r²SCAN+rVV10 predicts that a surface Mo atom (bonded to 10 Mo, and to S of the adsorbate; 0.1 Å above the adsorbate-free surface's top heavy atom; one of 2 alike) beside intact adsorbed EtSH on adsorbate-free Mo(110) (adsorbed at an areal density of 0.89/nm²) (remark: at best metastable, as a reacted form is lower) has a shortest Mo–Mo bond length of 2.68 Å, a length of the longest molybdenum–molybdenum bond of 3.16 Å and a Mo–S bond length to the adsorbate of 2.43 Å.